DFT results

compound	symmetry	system	experiment	method	remark	bulk modulus B [GPa]
Ag3Bi2	P-3m1	-	-	PET-OMAD-S (machine-learned potential)	-	71
BaZnOSe	Pm	-	-	SevenNet-l3i5 (machine-learned potential)	-	43
InAuAlAs3	Cm	-	-	PET-OMat-S (machine-learned potential)	-	59
Sc3GaAlN5	R3m	-	-	MACE-MPA-0 (machine-learned potential)	-	212
AgNiSn2	P-3m1	-	-	PET-OMat-S (machine-learned potential)	-	71
Co2Ni	P4/nmm	-	-	MACE-MPA-0 (machine-learned potential)	-	209
LiSr2CBr	P4/mmm	-	-	PET-OMAD-S (machine-learned potential)	-	31
MoFe2Al	I4/mmm	-	-	EAM (force field)	doubtful	147
Zr6Au2Cu	C2/m	-	-	SevenNet-0 (machine-learned potential)	-	112
In5P4As	Imm2	-	-	DFT-PBE	-	57
Ba2ZrRuO6	P4/mmm	-	-	SevenNet-0 (machine-learned potential)	not the ground state	149
TiNiSi4	P4/mmm	-	-	DFT-PBEsol	-	149
AuNiIn8	C222	-	-	MACE-MPA-0 (machine-learned potential)	-	42
CdHgSe2	P3m1	-	-	DFT-PBEsol	-	52
silicon carbide	C2/m	-	SiC (phase not stated): bulk modulus 226.5 GPa (ceramic, hot-pressed with AlN sintering aid, ultrasonic)	DFT-PBEsol	-	199
Fe2CoPt	Immm	-	-	PET-OMat-S (machine-learned potential)	-	177
HgS	P63mc	started as P63mc (form 2)	HgS (cinnabar): bulk modulus 19.4 GPa (isothermal, powder XRD)	DFT-r2SCAN	-	58
Y2SeTe2	P-6m2	-	-	MACE-MPA-0 (machine-learned potential)	-	41
ScYAl2O6	P-3m1	-	-	SevenNet-0 (machine-learned potential)	-	181
Ag2AlGaTe4	I-4	-	-	DFT-PBEsol	-	52
gallium arsenide	I4mm	under 1.5 GPa	GaAs (F-43m) at ambient pressure: bulk modulus 75.4 GPa (298 K, adiabatic)	GFN1-xTB (tight binding)	-	61
NiAl5	C2/m	-	-	EAM (force field)	-	98
Lu6ZnInC2	P4/mmm	-	-	PET-MAD-S 1.6 (machine-learned potential)	-	94
wurtzite CdTe	P63mc	-	CdTe (phase not stated): bulk modulus 42.4 GPa (298 K, adiabatic, from measured elastic constants)	DFT-PBEsol	-	41
InGaAl2S6	R3	-	-	MACE-MPA-0+D3(BJ) (machine-learned potential)	-	96
Ta3VC4	P2_1/m	-	-	PET-OMAD-S (machine-learned potential)	-	293
HfIn3N4	Pm-3m	-	-	GFN1-xTB (tight binding)	-	119
Mg5ZnSe6	C2/m	-	-	DFT-PBEsol	-	68
gamma-tin nitride	-	-	bulk modulus 149 GPa (γ, spinel, equation of state)	PET-MAD-S 1.6+D3(BJ) (machine-learned potential)	-	191
L12 TaCo3	-	-	-	MACE-MPA-0 (machine-learned potential)	-	241
Cu2Ga2S3Se	C2	-	-	PET-MAD-S 1.6+D3(BJ) (machine-learned potential)	-	78
zinc-blende GaSb	F-43m	on the lattice of AlSb	unstrained GaSb (zincblende, F-43m): bulk modulus 56.3 GPa	DFT (LDA)	-	50